{"compound": "CrLaOSe₂", "space_group": "C2/m", "method": "r2SCAN+rVV10", "mean density of states in a window of roughly ±0.2 eV centred on E_F [states/eV per atom]": 0.072, "spin polarization near the Fermi level [%]": 62.18, "highest spin magnetic moment among all atomic sites [Bohr magnetons]": 3.038}
{"compound": "AlAs₆In₅", "space_group": "R3", "method": "r2SCAN meta-GGA", "effective mass of electrons [m_0]": 0.04}
{"compound": "O₈Si₂TiZr", "space_group": "I-4", "method": "r2SCAN meta-GGA", "hole effective mass m_h* harmonically averaged over directions [m_0]": 1.502, "ZrSiO₄–TiSiO₄ mixing energy (I41/a endmembers as reference) [meV per atom]": 18.29}
{"compound": "Al₂Ni₂Se₅", "space_group": "P-3m1", "system": "2D form, thickness of 2 layers", "method": "SCAN+rVV10", "remark": "not the ground state; doubtful", "mean density of states in a window of roughly ±0.2 eV centred on E_F [states/eV per atom]": 0.383}
{"compound": "Na3VBr6", "space_group": "C2", "system": "neutral Br vacancy (site 2 of 3), 30-atom cell", "method": "r2SCAN+D3(BJ)-ATM", "calculated maximum gap around the Fermi energy [eV]": 1.379, "calculated HOMO-LUMO energy gap ΔE_HL [eV]": 0.017}
{"compound": "Bi₂CaS₄", "space_group": "R-3m", "method": "vdW-DF2", "mean atomic volume [A^3/atom]": 27.8}
{"compound": "BaNi₂Pt₃", "space_group": "P6/mmm", "method": "r2SCAN meta-GGA", "mean density of states in a window of roughly ±0.4 eV centred on E_F [states/eV per atom]": 0.950}
{"compound": "MgS₂TeZn₂", "space_group": "Imm2", "system": "(100) surface, 10.0 Å thick film", "method": "PBEsol+D3(BJ)", "calculated energy gap [eV]": 1.63}
{"compound": "LaZn2In", "space_group": "Pmma", "system": "(001) surface, 23.0 Å film", "method": "HSE06 hybrid DFT", "calculated energy gap [eV]": 0.00}
{"compound": "Al₄NiPtRh₂", "space_group": "R-3m", "system": "neutral vacancy on the Rh sublattice (V_Rh), periodic cell with 32 atoms", "method": "DFT (PBEsol)", "mean density of states in a window of roughly ±0.4 eV centred on E_F [states/eV per atom]": 0.433}
{"compound": "Fe₂HfO₆Pb", "space_group": "Amm2", "system": "neutral vacancy on the O sublattice (V_O) (next to 2 Fe and 1 Hf), 30-atom supercell, elemental reference states", "method": "BEEF-vdW", "remark": "not the ground state; doubtful: it includes the strain energy of another functional's geometry", "energy of formation [eV]": 3.73}
{"compound": "LaScTi2O6", "space_group": "R3", "method": "DFT-LDA", "magnetic moment [μ_B/atom]": 0.20}
{"compound": "Al₂GaN₃", "space_group": "C2/m", "system": "(100) surface, 12.3 Å thick film", "method": "HSEsol", "ionization energy [eV]": 5.33}
{"compound": "Al2SnI4Br2", "space_group": "P1", "method": "SOGGA11", "hole effective mass m_h* harmonically averaged over directions [m_0]": 1.345}
{"compound": "FePTi", "space_group": "P-62m", "system": "P-site S (S_P) (next to 3 Fe and 6 Ti), site fraction 1/9", "method": "HSE06 hybrid DFT", "substitution energy E_sub [eV]": 0.49}
{"compound": "Fe₂Si₂Tm", "space_group": "I4/mmm", "method": "PBEsol+SOC", "mean density of states in a window of roughly ±0.2 eV centred on E_F [states/eV per atom]": 2.446, "highest spin magnetic moment among all atomic sites [Bohr magnetons]": 1.258, "largest orbital moment magnitude on any atom [Bohr magnetons]": 2.222}